Simulation summary

DD-PBE0 on HSE06 geometries gives Mo(Al) in AlN (aluminum nitride) (charge 0, spin 1/2, about Cs symmetry, nucleus: Al with 4 N at 1.88 to 1.89 Å, 3.13 Å from the atom with the most spin, mean of 2 alike) (remark: the ground state is unsure) a quadrupole coupling eQVzz/h of ²⁷Al of -2.11 MHz and a net spin on the atom (in its Voronoi cell) of 0.004 electrons.
r2SCAN on HSE06 geometries gives Mg on Al's site next to N on O's site in alpha-Al2O3 (R-3c) (charge +1, spin 1/2, about C1 symmetry, nucleus: Al with 5 O at 1.85 to 1.97 Å and 1 N at 1.93 Å, 1.93 Å from the atom with the most spin) a quadrupole coupling eQVzz/h of ²⁷Al of -5.20 MHz and a net spin on the atom (in its Voronoi cell) of -0.005 electrons.
HSE predicts that the Al(Ga)–Zn(Ga) complex in beta-gallium oxide (charge +1, spin 1, on the Ga site with 4 O at a mean 1.84 Å and the Ga site with 6 O at a mean 2.00 Å, about C1 symmetry, nucleus: Al with 6 O at 1.87 to 1.99 Å, part of the defect, 1.97 Å from the atom with the most spin) has a quadrupole coupling eQVzz/h of ²⁷Al of 3.06 MHz, a field-gradient asymmetry η of 0.77, a net spin on the atom (in its Voronoi cell) of -0.006 electrons, a net s spin on the atom (in its PAW sphere) of -0.002 electrons, a net p spin on the atom (in its PAW sphere) of -0.003 electrons and a net d spin on the atom (in its PAW sphere) of -0.001 electrons.